Calculated properties

## CeCu3Mn4O12 (Im-3)
r²SCAN results
remark: the magnetic order is undecided
magnetization M: 0.51 Bohr magnetons per atom

## monoclinic BiNiO(AsO4) (No. 14)
r2SCAN+U results
magnetization M: 0.00 Bohr magnetons per atom

## tetragonal ErNi2Ge2 (No. 139)
r²SCAN results
remark: 4f moments left out
magnetization M: 0.00 Bohr magnetons per atom

## hexagonal Tl2Se3 (No. 169)
r²SCAN results
magnetization M: 0.00 Bohr magnetons per atom